[TPSS] LuVF6 (Fm-3m) (remark: doubtful: the average over energy may be far from the value at the Fermi level itself, and can even change the other way): N(E) within ~0.2 eV of EF = 0.930 states/eV per atom
[r2SCAN+D3(BJ)] InScCl6 (C2) (remark: doubtful): harmonic average of the effective mass of holes over crystal directions = 1.946 m0
[DFT-PBEsol] ordered InAs0.875Sb0.125 (P-4m2), biaxial ε∥ = +2.4%, (001) plane: computed band gap Eg = 0.0 eV
[DFT-PBEsol] lead pyrophosphate (Pb2P2O7) (C2/m): harmonic average of the effective mass of holes over crystal directions = 0.780 m0, optical transition energy (median) = 7.827 eV